First-principles data

Calculations on an As atom (bonded to 3 C, and to Cu of the surface) of intact adsorbed AsMe3 on pristine Cu(111) (adsorbed at an areal density of 1.14/nm²) with RPBE ΔSCF on r2SCAN+rVV10 geometries (remark: its lab check passed, but had no case like this; its calibration, in a metal, may not carry over) yield an EB(As 3d5/2) (EF = 0, calibrated to one experimental line) of 42.51 eV.